Simulation summary

Crystal	Space group	Case	Functional	Energy relative to the unstrained cell [meV/atom]	Uniaxial stress, positive in tension [GPa]
Pt5Ni3Ge2Si6	Pm	+2.4% uniaxial strain along [100]	PET-OMat-S (machine-learned potential)	2.469	2.245